Calculated properties

Sc2Hf4Zr4Co9CuBi10 [P-4], temperature: 300 by Boltzmann equation in PET-MAD, on a structure that the potential relaxed and DFT didn't -> average κ_L at 300 K (MLIP, BTE) 7.01 W m⁻¹ K⁻¹, largest principal value of the lattice thermal conductivity tensor at 300 K (machine learning interatomic potential, phonon BTE) 8.67 W m⁻¹ K⁻¹, lowest principal lattice thermal conductivity (LTC) at 300 K from a phonon BTE calculation with a machine learning potential (MLP) 6.18 W m⁻¹ K⁻¹, ratio of κ_L along the most conductive direction to that along the least conductive at 300 K (Boltzmann transport, ML interatomic potential) 1.40, Tr(κ_L)/3 of the isotope-pure crystal at 300 K from the phonon Boltzmann equation with an ML interatomic potential 7.04 W m⁻¹ K⁻¹, phonon ⟨Γ/ω⟩ at 300 K (MLIP, BTE) 0.63 %